Computed values

- Co₅Cu₇ (Cmmm): r2SCAN meta-GGA electronic DOS in a window of about ±0.4 eV centered on the Fermi energy 0.607 states/eV per atom, spin polarization near E_F -53.21 %, highest spin magnetic moment among all atomic sites 1.945 μ_B